CaAgAu (Imm2) | DFT-r2SCAN | states at the Fermi level per eV per atom of its element (Ca 3d) 0.29 | states at the Fermi level per eV per atom of its element (Ag 4d) 0.028 | states at the Fermi level per eV per atom of its element (Au 5d) 0.041
Ac2 Np1 Se6 Tl3 (C2/m, monoclinic) | r²SCAN+rVV10 | sizes of spin moments (with spin-orbit coupling, Np) 3.58 μB
Ga4 Pd1 Y1 (Cmcm, orthorhombic) | DFT-r2SCAN | electrons per atom (filled shells, Y 4d) 2.2 | band centre from the Fermi level (filled shells, Y 4d) -2.80 eV | electrons per atom (filled shells, Pd 4d) 9.2 | band centre from the Fermi level (filled shells, Pd 4d) -4.19 eV | electrons per atom (filled shells, Ga 4s) 1.1 | band centre from the Fermi level (filled shells, Ga 4s) -6.59 eV
Co1 Rh5 Zn4 (P4/mmm, tetragonal) | r²SCAN with spin–orbit coupling | orbital moments (spins along c, Co) 0.074 μB | orbital moments (spins along a, Co) 0.070 μB